First-principles data

According to ωB97M-V//r2SCAN+rVV10, CH3Cl/α-cristobalite SiO2(101), single-silanol density 4.9 nm⁻² (coverage 0.61 × 10¹⁴ cm⁻², molecular state) (remark: the same calculation in r2SCAN+rVV10 missed its lab check) has an adsorption energy (negative if bound) of -0.39 eV.
According to ωB97M-V//r2SCAN+rVV10, BF3 adsorbed on amorphous Al2O3 with 7.2 F per nm² (coverage 0.90 per nm², intact) (remark: not checked against measurements; one small patch, and a learned potential made the glass; the surface is metastable, as it has a lower form; a bond of the surface opens) has an adsorption energy (negative if bound) of -1.41 eV.
At the HSE06-D3//r2SCAN+rVV10 level, atomic O adsorbed on amorphous HfO2 with 6.7 F per nm² (adsorbate density 0.84 nm^-2) (remark: not checked against measurements; one small patch, and a learned potential made the glass; the surface is metastable, as it has a lower form; a bond of the surface opens) shows an adsorption energy (negative if bound) of -2.24 eV and an adsorption energy (against half a free O2 molecule) of 0.47 eV.
According to RPBE//rev-vdW-DF2, SiH3N(CH3)2 adsorbed on Mo(110) (remark: the same calculation in rev-vdW-DF2 missed its lab check; some starts fell apart, so it may be short-lived) has an adsorption energy (negative if bound) of -1.75 eV and a formation energy (against CH4(g), NH3(g), SiH4(g) and H2(g)) of 0.38 eV.
At the HSE06-D3//r2SCAN+rVV10 level, trisilylamine adsorbed on Si(111), with one CH3 on each top Si atom (coverage 0.87 × 10¹⁴ cm⁻², molecular state) (remark: not checked against measurements) shows an adsorption energy (negative if bound) of -0.47 eV.